Simulation summary

Crystal  System  Theory  Remark  Result
RP-structured Ba4Ti3O10  stress-free, space group Fmm2, the ideal Ruddlesden-Popper cell's axes a ≤ b  r²SCAN+rVV10  -  length of lattice vector a 4.015 Å; b 4.015 Å; cell parameter along the c axis 29.118 Å; V per formula unit 234.68 Å3
In-Y co-doped h-BN-like AlN (16.7% In, 16.7% Y of cation sites), constrained to be planar  stress-free, one quasi-random Al32In8Y8N48 cell  DFT (LDA)  not checked against measurements  unit-cell dimension a 3.455 Å; unit-cell edge c 4.443 Å